Simulation summary

According to rev-vdW-DF2, the reaction Ta((CH3)3CN)(HN(CH3)2)(NH)* → Ta((CH3)3CN)(NH)* + HN(CH3)2* on N-terminated ε-TaN(10-11) (remark: the saddle is mainly another motion than the bond's breaking) has a breaking Ta-N bond distance at the TS of 3.95 Å, a transition-state imaginary-mode wavenumber with immobile slab atoms, sign dropped of 99 cm-1, a Bader charge on the adsorbate in the transition state (net) of -0.63 e and a zero-point energy correction to the forward activation energy of -0.08 eV.